compound; space group; system; theory; result
TiNbW2Al12; No. 139; V_{Al}^{0} center (next to 8 Al, 1 Nb, 1 Ti and 2 W), 32-atom host supercell, chemical potentials taken from the elemental phases; PET-OMAD-S (machine-learned potential); defect formation energy 1.6 eV
Al6N5P; No. 8; V_{Al}^{0} center (site 2 of 6), 36-atom supercell; SCAN; "cell spin magnetic moment 1 μB; highest spin magnetic moment among all atomic sites 0.499 μB"
ordered Na0.5Li0.5Ga4; No. 12; Li_{i}^{0} center, 30-atom host supercell, chemical potentials taken from the elemental phases; r2SCAN; defect formation energy -0.2 eV
BiCuSeO; No. 129; Co_{Cu} center, 1-in-8 replacement; r2SCAN; "unit cell dimension a 3.926 Å; lattice parameter c 9.047 Å; average distance from the dopant site to its 8 nearest neighbors 2.639 Å; relative change in mean atomic volume 0.476 %"